Simulation summary

B3LYP-D4/C-PCM gives the first intermediate in the aqueous cleavage of the Ge-Ge bond of Ge(GeH3)(OH)2-GeH3 (a cluster model of germanium) by OH⁻ with N(CH3)4⁺ (3 further explicit waters, etchant at 1 mol/L, its parts already together, associative path; at this point: adduct) a Ge-Ge distance (bond to the leaving group) of 2.451 Å.
r2SCAN+rVV10//rev-vdW-DF2 predicts that the reaction CH3C(O)CHCCHC* → CH2C(O)CHCCHC* + H* on Ru(0001) (remark: not checked against measurements) has a reaction energy (each species adsorbed separately) of -0.41 eV.
r2SCAN+rVV10//rev-vdW-DF2 gives the reaction Ni(cyclo[CCHCHCHCH])(Cp)* → Ni(Cp)* + cyclo[CCHCHCHCH]* on Ni/Si-terminated NiSi(111) (remark: this method puts whole depositions too far uphill) a reaction energy (each species adsorbed separately) of -0.65 eV.
LAK + a wind-force scattering model gives the jump of one host Si atom into a neighboring Si vacancy in CaSi2 (space group R-3m) (2.38 Å jump with fractional vector -0.33, 0.33, 0.03, from the 6c Si site whose nearest neighbor is Si at 2.38 Å to an equivalent one) (remark: the same calculation in r2SCAN missed its lab check; may be far off, as the crystal has few carriers) an electron-wind coefficient K, the wind's effective charge times the resistivity (negative if pushed along the electron flow) (current along the jump) of -647 μΩ cm.
r2SCAN gives H in an interstitial position next to a Zn dopant on a Ga site (H(i)–Zn(Ga)) in GaN (gallium nitride) (charge 0, C3v symmetry, local vibrational mode: the 3rd highest of 3, mostly of atoms other than the defect's H, in a phonon gap) a share of the mode's kinetic energy (on an N 1.01 Å from the defect's H) of 0.70 and a share of the mode's kinetic energy (on the defect's H) of 0.04.
rev-vdW-DF2 predicts that the reaction Zn(Me-amd)(C2H5)* → Zn(C2H5)* + Me-amd* on Cu(111) (Me-amd: N,N'-dimethylacetamidinate) (remark: this method missed its lab check; no saddle, as the path falls straight to the products; a reactant or product has no intact minimum) has an energy of the proposed path's top relative to the gas-phase reactant of -1.86 eV.
r2SCAN+rVV10 predicts that the reaction [C2H5S2]* + MoO2Cl2 → Cl* + [C2H5S2]MoO2Cl at a full inhibitor layer of 1,2-ethanedithiol (bound by ethanedithiol + OH* → C2H5S2* + H2O; 2.7 per nm²) on amorphous Al2O3 with 7.2 OH per 100 Å² of surface (1.11 nm² cell) (remark: not checked against measurements; an unconfirmed saddle; one patch of a glass that a learned potential made; the slab has a lower form) has a transition-state energy (relative to the separated reactants) of -0.59 eV and an activation barrier (from the adsorbed state) of 0.51 eV.
ωB97M-V//ωB97X-D3(BJ) predicts that gaseous Te(OEt)2 (name: diethoxotellurium) has a Te 5p share of the orbital emptied by vertical ionization of 88 %, a O 2p share of the orbital emptied by vertical ionization of 8 % and a root-mean-square radius of the orbital emptied by vertical ionization of 1.7 Å.
TASK predicts that a stack of GeO2 on Ge(001) (model 2) (interface 2) (remark: one small model of the interface; the same calculation in HSE06 missed its lab check) has a valence band offset (VBM of Ge less that of amorphous GeO2) of 2.93 eV and a conduction band offset (CBM of amorphous GeO2 less that of Ge) of 1.57 eV.
PBEsol ΔSCF on r2SCAN+rVV10 geometries predicts that an N atom (bonded to 2 Si and In) of gaseous (bis(trimethylsilyl)amido)diethylindium (InEt2(hmds)) (isolated molecule) (remark: its lab check passed, but lacked some of these elements) has a core-level N 1s binding energy (from the vacuum level, calibrated to one measured line) of 401.74 eV and a core-level N 1s binding-energy shift (relative to N bonded to 3 H in gaseous NH3) of -3.78 eV.
harmonic transition-state theory on r2SCAN+rVV10//rev-vdW-DF2 predicts that release of N,N'-dimethylacetamidinate from adsorbed Al(Me-amd)(C2H5)2 as Me-amd*, leaving Al(C2H5)2*, on Al/Sc-terminated Al3Sc(111) (Me-amd: N,N'-dimethylacetamidinate) (remark: the same calculation in rev-vdW-DF2 missed its lab check on barriers) has a log10 of the forward rate constant in s⁻¹ (200 °C) of 11.1, a log10 of the forward rate constant in s⁻¹ (300 °C) of 11.4, a log10 of the forward rate constant in s⁻¹ (400 °C) of 11.7, a log10 of the backward rate constant in s⁻¹ (300 °C, per site at unit coverages) of 7.7 and a log10 of the reaction probability per collision from the gas (300 °C) of 0.0.
r2SCAN-D4//ωB97X-D3(BJ) predicts that the gas-phase protolysis MoH2Cp2 + N2H4 → MoH(NH2NH)Cp2 + H2 (remark: the same calculation in ωB97M-V missed its lab check on transition metals' reaction enthalpies) has a reaction enthalpy at 298 K of 34.5 kJ/mol.
transition-state theory on r2SCAN-D4//PBE0-D3(BJ) gives the gas-phase reaction Ga(NEt2)3 + HF → GaF(NEt2)2 + HNEt2 (remark: not checked against measurements; the reactants first form a complex; the barrier from the reactants' complex may be much higher; at the collision or kT/h limit) a log10 of the rate per molecule in s⁻¹ under 100 Pa of the co-reactant (300 °C) of 6.9.
transition-state theory on r2SCAN+rVV10 predicts that the reaction Zr-O + H2O → Zr-OH + H-O of one molecule with one Zr-O bond in ZrSiO4 (amorphous) (at one 2.23 Å bond picked as typical, with the attacked Zr bonded to 7 O, and the leaving O to 4 Zr at angles of 97°, 109° and 140° to the bond) (remark: not checked against measurements; a learned potential made the glass; other bonds change too; the search is unsure in glasses with a metal; includes the molecule's move from another atom, where it may react more easily; rough, as the saddle's unstable mode wasn't resolved; the attacked bond doesn't fully break; no tunnelling or back reaction) has a log10 of the rate constant in s⁻¹ (once the molecule is beside the bond, 400 °C) of -0.1 and a log10 of the rate constant in s⁻¹ (once the molecule is beside the bond, 900 °C) of 5.2.
HSE06 gives an Al atom (bonded to 5 O at 1.79 to 2.19 Å; 1.7 Å from the defect's centre; 2.0 Å into the amorphous Al2O3 from the interface) at an O vacancy (charge +2; 0.3 Å into the amorphous Al2O3 from the interface) in a stack of amorphous HfO2 film on amorphous Al2O3 (remark: one small model of the interface; includes a wider rearrangement of the stack; atoms move off their sites; the defect has rebonded away from its first site) an intrinsic-atomic-orbital (IAO) charge of Al (ground state) of 1.33 e.
r2SCAN predicts that an O atom (bonded to 3 In; 3.17 Å from the defect) at an O vacancy holding one H (charge +1; as H on metal; the missing O was bonded to 2 In and 1 Ga; nearest metals In at 2.0 Å, In at 2.4 Å, Ga at 2.4 Å, Ga at 3.2 Å and Zn at 3.5 Å) in a-In–Ga–Zn–O with cation ratio In:Ga:Zn = 3:1:2 (remark: not checked against measurements; a learned potential made the glass; without the cell's charged background, about 0.2 eV higher per unit of positive charge; with the core hole its sign may differ) has an initial-state O 1s binding-energy shift (relative to its element's mean in the defect-free film) of -0.32 eV and an initial-state O 1s binding-energy shift (relative to the same atom without the defect) of 0.14 eV.
HSE06-D3(BJ)//r2SCAN+rVV10 with a ωB97M-V cluster correction gives the etch step (*O)SiF3 + PF5(g) → *OPF4 + SiF4(g) (PF5 breaking the last Si-O back bond; once the site has reacted with 2 HF) on SiO2 (amorphous, OH surface density 4.1/nm²) (at the Si that starts bonded to F at 1.56, F at 1.57, F at 1.57 and O at 1.60 Å, whose 1.60 Å bond breaks, 1.45 nm² cell) (remark: not checked against measurements; one patch of a glass that a learned potential made; one site of one small amorphous model; the surface is metastable, as it has a lower form) an adsorption energy before reaction (negative if bound) of -0.35 eV, a reaction energy (from the separated reactants to the separated products) of 0.07 eV and a reaction energy (from the separated reactants to the adsorbed products, before desorption) of -0.17 eV.
ωB97M-V/SMD//B3LYP-D4 with no outer waters gives the aqueous conversion of [Ru(HO2)(OH)4(H2O)]⁻ (octahedral, triplet, ligand bound by 1 O, protonated at O) to [Ru(HO2)(OH)4]⁻ (trigonal bipyramidal, singlet, ligand bound by 1 O, protonated at O) (balanced by liquid water; ligand, in any protonation state: peroxide) (remark: not checked against measurements) a standard Gibbs energy change at 25 °C of 11.0 kJ/mol.
detailed balance with unit sticking on RPBE//rev-vdW-DF2 predicts that CH2NH(ads) on hex. MoSi2(10-11) (Si-term.) (remark: the same calculation in rev-vdW-DF2 missed its lab check on binding energies) has a log10 of the desorption rate constant in s⁻¹ (200 °C) of 4.9, a log10 of the desorption rate constant in s⁻¹ (300 °C) of 7.2 and a log10 of the desorption rate constant in s⁻¹ (400 °C) of 8.8.
r2SCAN ΔSCF on r2SCAN+rVV10 geometries predicts that a surface Mo atom (bonded to 10 Mo, and to 2 C of the adsorbate; 0.1 Å above the adsorbate-free surface's top heavy atom; one of 2 alike) beside intact adsorbed HfCp2Me2 on bare Mo(110) (coverage 0.89 per nm²) (remark: its lab check passed, but had no case like this; partly dissociated, with a bond stretched by over 18%; at best metastable, as a reacted form is lower) has a core-level Mo 3d5/2 binding energy (from the Fermi level, calibrated to one measured line) of 227.87 eV, a core-level Mo 3d5/2 binding-energy shift (relative to the substrate's own line) of -0.02 eV, an initial-state part of the Mo 3d5/2 shift (relative to the substrate's own line) of 0.08 eV and a final-state (screening) part of the Mo 3d5/2 shift (relative to the substrate's own line) of -0.10 eV.
r2SCAN gives cubic Rh (rhodium) (space group Fm-3m) (under a constant hydrostatic pressure of 4 GPa, in shear on (111) along [11-2], other stresses relaxed, stress and strain counted from the hydrostatic state) a shortest Rh-Rh distance (among the unstrained crystal's neighbours, at the highest stress) of 2.63 Å and a longest Rh-Rh distance (among the unstrained crystal's neighbours, at the highest stress) of 2.87 Å.
r2SCAN+rVV10 gives a shorted capacitor of tetragonal (P4mm) KNbO3 (001) between Pd(001) electrodes (16 cation planes thick, ending in NbO2 below and KO above, fcc Pd strained to fit the film, abrupt single-domain model, polarized toward the top interface, planes counted from the interface that the polarization points away from) (remark: not checked against measurements) a density of states at the Fermi level in cation plane 1 of 0.079 per eV per cation, a density of states at the Fermi level in cation plane 2 of 0.0052 per eV per cation, a density of states at the Fermi level in cation plane 3 of 0.0060 per eV per cation, a density of states at the Fermi level in cation plane 4 of 0.00010 per eV per cation, a density of states at the Fermi level in cation plane 5 of 0.00036 per eV per cation and a density of states at the Fermi level in cation plane 6 of 3.7e-06 per eV per cation.
DD-PBE0 on HSE06 geometries gives Cr on Ga's site in β-Ga2O3 (space group C2/m) (charge +2, spin 1/2, on the Ga site with 4 O at a mean 1.84 Å, about Cs symmetry, nucleus: Ga with 6 O at 1.90 to 2.14 Å, 3.33 Å from the atom with the most spin) (remark: the isotropic part lacks core polarization) an isotropic ⁶⁹Ga hyperfine coupling a of 11.2 MHz and an axial ⁶⁹Ga hyperfine coupling b (A∥ = a + 2b) of 1.06 MHz.
LAK predicts that tetragonal pentamolybdenum trisilicide (space group I4/mcm) (remark: not checked against measurements) has a product ρλ of resistivity and mean free path (constant mean free path, along a) of 15.3 ×10⁻¹⁶ Ω m², a product ρλ of resistivity and mean free path (constant mean free path, along c) of 18.5 ×10⁻¹⁶ Ω m² and a product ρλ of resistivity and mean free path (constant mean free path, averaged over directions) of 16.2 ×10⁻¹⁶ Ω m².